Simulation summary

Task: estimate the GFN1-xTB (tight binding) result for W3MoS7Te (P3m1) (remark: doubtful: it relaxed to a cell whose proportions differ from the given one's by over 8%).
Answer: bulk modulus 66 GPa

Task: estimate the r²SCAN result for AlBiTe (Cmc2₁).
Answer: density of states within about 0.2 eV of the Fermi level 0.204 states/eV per atom